Ba₇Ti₂Nb₄O₂₁ (R3̄m) by first-order quasi-harmonic phonons in HSE06 (with r2SCAN's k-mesh correction) => volume at 300 K with vibrations by HSE06 14.14 Å³ per atom, share of the positive part of the expansion at 300 K that modes with a negative Grüneisen parameter cancel, by HSE06 0.00 %